Simulation summary

r²SCAN gives a C dangling bond with three Si neighbors and an added Cl atom near the polar 4H-SiC/SiO2 interface (0.9 Å from the SiO2/4H-SiC(000-1) C-face interface (interface 2), on the 4H-SiC side) (remark: one site in one model; the site was built around H, so may be tight; a lower structure may be missing; not checked against measurements) a defect passivation energy (products minus reactants) for a molecular Cl2 reservoir, with EF midway between the VBM and CBM of 4H-SiC of -1.04 eV and a passivation reaction energy (negative if exothermic) from HCl, releasing 1/2 H2 (Fermi level at mid-gap of 4H-SiC) of -0.08 eV.

r2SCAN+rVV10 gives a single Ru adatom on Rh(1 ML, pseudomorphic)/Cu(111) (remark: this method missed its lab check on metal adatoms; functionals disagree on its spin; the slab's magnetism may be an artefact; the added element's arrangement is assumed) an adatom adsorption energy, E_ads = E(slab+atom) − E(slab) − E(atom) of -4.230 eV.